Computed values

We ran r²SCAN+rVV10 on a parallel bilayer of InSe sliding from AbbA BccB to AbbA CaaC stacking (at +1% biaxial strain, sites lettered from the bottom, anions in capitals) (remark: this method missed its lab check) and found that its domain wall (DW) width (shear type, Frenkel-Kontorova estimate) is 3.49 nm. When a parallel-aligned MoSe2 bilayer undergoing in-plane interlayer translation from AbA BcB to AbA CaC registry (anion sites in capitals, lowest plane first, at a biaxial strain of -4%) is calculated with rev-vdW-DF2 (remark: the same calculation in r2SCAN+rVV10 missed its lab check; sensitive to the choice of valence shells), the domain wall (DW) width (shear type, Frenkel-Kontorova estimate) is 4.48 nm. When a parallel-aligned WSe2 bilayer undergoing in-plane interlayer translation from AbA BcB to AbA CaC registry (anion sites in capitals, lowest plane first, at a biaxial strain of -4%) is calculated with optB86b-vdW (remark: the same calculation in r2SCAN+rVV10 missed its lab check; sensitive to the choice of valence shells), the domain wall (DW) width (shear type, Frenkel-Kontorova estimate) is 4.98 nm. When a parallel-aligned MoS2 bilayer undergoing in-plane interlayer translation from AbA BcB to AbA CaC registry (anion sites in capitals, lowest plane first, at a biaxial strain of -2%) is calculated with DFT-LDA (remark: the same calculation in r2SCAN+rVV10 missed its lab check), the domain wall (DW) width (shear type, Frenkel-Kontorova estimate) is 3.84 nm. We ran optB86b-vdW on the AcBbA BcCaB → AcBbA CaAbC sliding pathway of bilayer α-In2Se3 with its four-coordinate sides face to face (anion sites in capitals, lowest plane first, at a biaxial strain of -4%) (remark: the same calculation in r2SCAN+rVV10 missed its lab check; a layer's own planes slip at some shifts, so it may keep its form only by symmetry; sensitive to the choice of valence shells) and found that its domain wall (DW) width (shear type, Frenkel-Kontorova estimate) is 3.86 nm.